{"compound": "In-Ga-Zn oxide (amorphous, 3:2:1 metal atomic ratio)", "system": "H atom (neighbours In at 1.77 Å (which has 4 O), Zn at 1.99 Å (4 O); nearest O at 2.53 and 2.76 Å) at an O vacancy holding one H (charge -1; as H on metal; the missing O was bonded to 2 In and 1 Zn; nearest metals In at 2.0 Å, Zn at 2.3 Å, In at 2.5 Å, Ga at 2.8 Å and Ga at 3.4 Å)", "method": "HSE06 on r2SCAN geometries", "remark": "such values missed their lab check, which had only other elements; a learned potential made the glass; it may ionize in a larger cell; metals trap two of the electrons, and in HSE06 such forms are almost never as stable as charge +1", "²H quadrupolar coupling constant (C_Q) [MHz]": 0.067, "quadrupolar asymmetry parameter η_Q": 0.09}
{"compound": "Cl atom loss from gaseous CrCl4 to form CrCl3", "method": "ωB97M-V//ωB97X-D3(BJ)", "remark": "not checked against measurements", "BDE at 0 K [eV]": 2.26}
{"compound": "amorphous InGaZnO4", "system": "Zn atom (bonded to 4 O; 2.76 Å from the defect) at interstitial H (charge -1; as H on metal; nearest metals In at 1.9 Å, In at 2.2 Å, Ga at 2.6 Å, Ga at 2.6 Å and Zn at 2.8 Å)", "method": "DFT-r2SCAN", "remark": "not checked against measurements; a learned potential made the glass; usually not the lowest form at this charge; without the cell's charged background, about 0.2 eV higher per unit of positive charge; with the core hole its sign may differ", "Zn 1s BE shift (initial state only) vs. mean Zn BE of the defect-free film [eV]": 0.05, "initial-state Zn 1s core-level binding energy shift relative to the same atom in the defect-free structure [eV]": 0.00}
{"compound": "aqueous oxidation of the Si-Si bond of SiF-Si at a corner of a ten-atom cage cut from silicon and capped with H, as on a (111) face (a cluster model of silicon) by peracetic acid", "system": "extra explicit H2O: 3, etchant: 1 mol/L, reaction type: multistep oxidation", "method": "ωB97M-V/SMD//B3LYP-D4", "remark": "this method missed its lab check", "ΔG of the reactant complex vs. separated reactants (25 °C) [kJ mol⁻¹]": 22.3, "free energy of the adduct intermediate relative to the isolated reactants at 25 °C [kJ mol⁻¹]": 68.9, "free energy of the second transition state (Si–O bond forming, Si–Si and O–O bonds breaking, hydrogen transfer) with respect to the isolated reactants at 25 °C [kJ mol⁻¹]": 85.5, "free energy of the product complex with respect to the isolated reactants at 25 °C [kJ mol⁻¹]": -478.9}
{"compound": "β-Ga2O3 (C2/m) with Mo on 8.33% of the Ga sites (3.2×10²¹ cm⁻³)", "system": "periodic array of neutral dopants, site beside 6 O, at the undoped r2SCAN lattice, no spin-orbit coupling", "method": "LAK on r2SCAN geometries", "remark": "not checked against measurements", "calculated mean energy of the majority-spin Mo d level in the gap (above the valence band edge) [eV]": 2.52, "calculated bottom of the majority-spin Mo d level in the gap (above the valence band edge) [eV]": 2.14, "calculated top of the majority-spin Mo d level in the gap (above the valence band edge) [eV]": 2.74, "filling of the majority-spin Mo d level in the gap [%]": 100, "share on Mo of the majority-spin Mo d level in the gap [%]": 80}
{"compound": "rutile TiO2 with 1 Ti replaced by Al and 1 interstitial hydrogen in a supercell of 8 formula units", "system": "single-domain (101) thin film coherent with RuO2, at 0 K and constant strain, energetically preferred among sampled configurations, P1 structure, axes of the rutile parent cell", "method": "r2SCAN+rVV10 with PBEsol's Born charges and ε∞", "remark": "this method missed its lab check; for one orientation of the dopants; undoped rutile TiO2 comes out much too soft", "Tr(ε_static)/3": 103, "static dielectric constant ε_s normal to the film plane": 116, "ε_s along a": 114, "static ε_r along b": 79.9, "static permittivity ε_c": 115}
{"compound": "gallium- and fluorine-doped tetragonal Hf0.5Zr0.5O2 (space group P42/nmc) with Ga on 6.25% of the cation sites and F on 3.12% of the anion sites", "system": "fully relaxed Hf15Zr15Ga2O62F2 supercell, one special quasi-random structure", "method": "r2SCAN+rVV10", "remark": "not checked against measurements", "min(a_pc, b_pc, c_pc) [Å]": 5.061, "intermediate edge length of the pseudocubic cell [Å]": 5.065, "max(a_pc, b_pc, c_pc) [Å]": 5.205}
{"compound": "BuNH2 adsorbed on hydroxylated anatase TiO2(001), with 4.7 terminal OH per nm²", "system": "coverage 0.78 per nm², reacted: C4H12N (with H from the surface, unbound)", "method": "RPBE-D3//r2SCAN+rVV10", "remark": "not checked against measurements; the real surface's reconstruction is left out; other products may be lower", "reactive adsorption energy from the gas (negative if exothermic) [eV]": -1.42}